{"formula": "S on the Si site at the coincidence interface between the (110) face of tetragonal MoSi2 and two graphene layers", "case": "substituting on the most open Si site, one solute atom per 0.71 nm², matched at 4:13 surface cells, rotated by 13.9°, graphene strained by 2.1% and 1.8%", "xc": "r2SCAN+rVV10", "remark": "not checked against measurements; an idealized interface, with no sites tried inside the graphene; the solute relaxes over 1 Å off that site", "segregation energy from a substitutional site in bulk MoSi2 (negative if bound) [eV]": -1.85}
{"formula": "Co atom replacing Mo at the coincident-lattice interface between tetragonal MoSi2(110) and the Si-terminated (111) face of 3C-SiC", "case": "substituting for Mo 1.4 Å from the interface plane, one solute atom per 0.71 nm², matched at 4:9 surface cells, rotated by 0.1°, SiC strained by -2% and -2.3%", "xc": "r²SCAN", "remark": "not checked against measurements; an idealized interface, with no sites tried inside the SiC", "segregation energy from a substitutional site in bulk MoSi2 (negative if bound) [eV]": -1.97}
{"formula": "Co substituting for Si at the (114)[1-10] symmetric tilt grain boundary in C11b MoSi2", "case": "substituting on the most compressed Si site, one solute atom per 0.81 nm²", "xc": "r²SCAN", "remark": "not checked against measurements", "segregation energy from a substitutional site in bulk MoSi2 (negative if bound) [eV]": -0.86}
{"formula": "C in place of Si at the coincidence heterointerface of tetragonal MoSi2(110) and O-terminated trigonal α-quartz SiO2(0001)", "case": "one solute atom per 1.59 nm², matched at 9:7 surface cells, rotated by 19°, SiO2 strained by 4.4% and 4%", "xc": "GGA-PBEsol", "remark": "not checked against measurements; an idealized interface, with no sites tried inside the SiO2; the partner has distorted; the solute relaxes over 1 Å off that site", "segregation energy from a substitutional site in bulk MoSi2 (negative if bound) (most stable site) [eV]": -2.01}